Simulation summary

At the r²SCAN+rVV10 level, the reaction Si-H* + SiH2Me2 → Si-SiHMe2* + H2 (ligand exchange on a hydrogen-ended surface) on Si(100)-(2×1), with one H on each dimer atom (1.18 nm² cell) shows a H-H distance at the transition state (a bond that the reaction forms) of 0.80 Å, a Si-Si distance at the transition state (a bond that the reaction forms) of 3.77 Å, a Si-H distance at the transition state (a bond that the reaction breaks, shorter of two) of 2.10 Å, a Si-H distance at the transition state (a bond that the reaction breaks, longer of two) of 2.36 Å and a lower bound on the transition state's imaginary frequency of 343 cm-1.